Calculated properties

rutile VO2 (P42/mnm), Cr substituting for V, 1 in 8 by PBEsol -> density of states within about 0.4 eV of the Fermi level 0.503 states/eV per atom, spin polarisation near the Fermi level 70.83 %, net spin moment of the cell 8.927 μB, largest spin moment on one atom 2.009 μB
LiAg (P3m1), neutral Ag vacancy (VAg) (site 2 of 2), 36-atom supercell, Ag-rich conditions by PBE+D3(BJ) (remark: doubtful: it includes the strain energy of another functional's geometry) -> formation energy 1.24 eV